At the r2SCAN level, Sc₂BiTe [Pbcm] shows a crystallographic density Dx of 6.62 g cm⁻³, a ΔE vs. competing phases of -10 meV/atom, a cohesive energy Ec of 4.26 eV atom⁻¹ and a D(EF) of 0.50 per eV per atom.